First-principles data

According to rev-vdW-DF2//PBE0-D3(BJ), the gas-phase reaction Zn(C2H5)(dmap) → Zn(C2H5)(CH3) + CH3N(CH3)CH2CHO (dmap: 1-dimethylamino-2-propoxide) (remark: not checked against measurements) has a molar enthalpy of reaction at 298 K of 141.9 kJ/mol.

According to r²SCAN, an O vacancy holding two H in amorphous In-Ga-Zn oxide (In:Ga:Zn = 1:3:2) (mean over sites, E_F = E_CBM, vs. ½O2 and ½H2) (remark: a learned potential made the glass; not checked against measurements) has an energy required to form the defect in charge state +2 of 3.12 eV and an energy required to form the defect in charge state 0 of 4.17 eV.

According to r2SCAN+rVV10//rev-vdW-DF2, the reaction Co(iPr-dad)2(g) + 2 SiHCl3(g) → CoSi(s) + SiCl4(g) + 4 CH3CHCH2(g) + 4 HCN(g) + 2 H2(g) + 2 HCl(g) (iPr-dad: 1,4-diisopropyl-1,4-diazabutadiene) (remark: this method missed its lab check, putting depositions too far uphill) has a reaction energy without zero-point or thermal corrections of 9.71 eV, a Gibbs reaction energy at 200 °C, all gases at 1 bar each of 1.05 eV, a Gibbs reaction energy at 300 °C, all gases at 1 bar each of -0.52 eV and a Gibbs reaction energy at 400 °C, all gases at 1 bar each of -2.09 eV.

At the PBEsol on rescaled r2SCAN geometries level, an isolated 0.54 nm thick (100) slab of copper (space group Fm-3m, #225) (3 ML thick) (remark: not checked against measurements) shows an energy per atom relative to the bulk crystal at 0 K of 0.474 eV atom⁻¹ and an excess energy normalized by the nominal surface area at 0 K of 1.79 J/m2.

At the r²SCAN level, a Zn atom (bonded to 5 O; to 4 O without the defect; 2.97 Å from the defect) at an O vacancy (charge +2; the missing O was bonded to 1 In, 1 Ga and 2 Zn; nearest metals Zn at 1.8 Å, In at 2.3 Å, Zn at 2.5 Å, Zn at 3.0 Å and Ga at 3.1 Å) in amorphous In-Ga-Zn oxide (In:Ga:Zn = 1:1:2) (remark: such values missed their lab check; a learned potential made the glass; includes a lasting rearrangement of the glass) shows a ⁶⁷Zn quadrupolar coupling constant C_Q of 25.7 MHz and a quadrupole asymmetry parameter η of 0.58.

At the r2SCAN+rVV10 level, pseudomorphic Ni on Pt(111) (1 monolayer) (remark: the slab's magnetism may be an artefact) shows a work function, φ of 5.21 eV, a nearest-neighbour distance between first-layer atoms and substrate Pt atoms of 2.56 Å, a Bader charge per atom in the first layer of 0.21 e, a layer-resolved Hirshfeld spin moment per atom of the top layer, absolute value of 0.92 Bohr magnetons and a top-layer d-band centroid relative to the Fermi energy of -1.52 eV.

According to r2SCAN ΔSCF on r2SCAN+rVV10 geometries, a C atom (bonded to 3 H and Si; one of 3 alike) of intact adsorbed SiHMe3 on Ru(0001), with a quarter layer of O in hcp hollows (2×2) (coverage 0.99 per nm²) (remark: its lab check passed, but had no case like this; at best metastable, as a reacted form is lower) has a C 1s binding energy (referenced to the Fermi level, calibrated to one measured line) of 284.13 eV.

At the transition-state theory on HSE06-D3(BJ)//r2SCAN+rVV10 level, the reaction O-H* + (O)2Si(OEt)2* → (O)3Si(OEt)* + EtOH (later ligand exchange; following O-H* + Si(OEt)4 → O-Si(OEt)3* + EtOH and then O-H* + O-Si(OEt)3* → (O)2Si(OEt)2* + EtOH; the grafted Si is bonded to two O of the surface) on OH-covered a-SiO2 with 4.1 OH nm⁻² (surface cell area 1.45 nm²) (remark: r2SCAN+rVV10 missed its lab check on barriers; may be largely strain; one patch of a glass that a learned potential made) shows a log10 of the rate constant in s⁻¹ at 100 °C of -12.3, a log10 of the rate constant in s⁻¹ at 200 °C of -7.0, a log10 of the rate constant in s⁻¹ at 300 °C of -3.6 and a log10 of the rate constant in s⁻¹ at 400 °C of -1.2.

At the r²SCAN level, Os(Si) in 4H-silicon carbide (lowest-energy structure taken separately for each charge) (remark: its two charges lie on unlike sites or axes; not checked against measurements) shows a (+/0) level relative to the valence band maximum of 0.72 eV, a pressure coefficient of the (+1/0) transition level relative to the valence band maximum of 2 meV/GPa and a pressure dependence of the (+1/0) level depth below E_C, d(E_C − E_T)/dP of 0 meV/GPa.

According to scalar-relativistic r2SCAN, a two-atom system of uncharged N and Ir in free space (minimum-energy electronic state among those found) has a HOMO level at 0.2 Å separation of -5.52 eV, a HOMO level at 0.25 Å separation of -5.50 eV, a HOMO level at 0.3 Å separation of -5.12 eV, a HOMO level at 0.35 Å separation of -4.71 eV, a HOMO level at 0.4 Å separation of -4.50 eV and a HOMO level at 0.45 Å separation of -4.36 eV.

At the r2SCAN+rVV10 level, polar orthorhombic (Pca21) Hf0.5Zr0.5O2 with Y on 3.12% of the cation sites, Ga on 3.12% of the cation sites and compensating vacancies on 1.56% of the O sites (stress-free, one quasi-random Hf15Zr15YGaO63 cell, single domain, axis 1 the long one and 3 along the polarization as counted from fluorite) (remark: not checked against measurements) shows a piezoelectric stress constant e33 of -1.26 C/m2, a piezoelectric stress constant e31 of -1.25 C/m2, a piezoelectric stress constant e32 of -1.45 C/m2, a piezoelectric stress constant e15 of -0.15 C/m2 and a piezoelectric stress constant e24 of 0.74 C/m2.

At the r²SCAN level, an In atom (bonded to 4 O; to 5 O without the defect; 3.95 Å from the defect) at interstitial H (charge -1; as H on metal; nearest metals Zn at 1.6 Å, In at 2.1 Å, Zn at 2.5 Å, Ga at 2.5 Å and Zn at 3.2 Å) in amorphous In-Ga-Zn oxide (In:Ga:Zn = 2:1:2) (remark: not checked against measurements; a learned potential made the glass; usually not the lowest form at this charge; includes a lasting rearrangement of the glass; without the cell's charged background, about 0.2 eV higher per unit of positive charge; with the core hole its sign may differ) shows an initial-state In 1s core-level binding energy shift relative to the In average in the defect-free film of 0.53 eV and an initial-state In 1s core-level binding energy shift relative to the same atom in the defect-free structure of 0.28 eV.